DFT results

compound & symmetry & functional & result & observed \\
\hline
TiFeO3 & #9 & r2SCAN+U & density ρ 4.79 g cm⁻³; decomposition energy ΔE_d (compound minus competing phases) 25 meV atom⁻¹ & TiFeO3 (ilmenite, R-3): density = 4.788 g/cm³ \\
NaZnSb & P4/nmm & r2SCAN+rVV10 & density ρ 4.89 g cm⁻³; decomposition energy ΔE_d (compound minus competing phases) 11 meV atom⁻¹; E_coh 2.26 eV per atom; DOS at E_F 0.08 per eV per atom & - \\
HgBa2 & #139 & DFT (r2SCAN) & electrical resistivity at 300 K 39.2 micro-ohm cm & - \\
AuMn2NaP2 & #107 & r2SCAN+rVV10 & atomic volume 20.0 Å³/atom & - \\
Ta3Co3Sb4 & I-43d & DFT (r2SCAN) & magnetic moment 0.00 μB/atom & - \\
NaBe2BO3F2 & #155 & DFT (r2SCAN) & density ρ 2.52 g cm⁻³; decomposition energy ΔE_d (compound minus competing phases) 24 meV atom⁻¹; E_coh 5.77 eV per atom & - \\
TaLuN2 & #194 & DFT (r2SCAN) & density ρ 13.80 g cm⁻³; decomposition energy ΔE_d (compound minus competing phases) -13 meV atom⁻¹; E_coh 7.19 eV per atom & - \\
NS2AsF6 & #12 & BSE on r2SCAN & fluorine K-edge XANES linear dichroic signal 2.671 Mb; energy of the first F K-edge peak below the conduction band minimum (BSE) 1.6 eV & - \\